r2SCAN meta-GGA run on ordered W0.75Mo0.25Se2 (space group P-6m2, No. 187) finished: r2SCAN high-frequency relative permittivity = 12.00
r2SCAN meta-GGA run on spinel cadmium indium oxide finished: r2SCAN high-frequency relative permittivity = 4.38
r2SCAN meta-GGA run on Zr3WN6 (space group Cmc21, No. 36) finished: r2SCAN high-frequency relative permittivity = 8.71
r2SCAN meta-GGA run on BaSnS3 (space group Pnma) finished: r2SCAN high-frequency relative permittivity = 6.81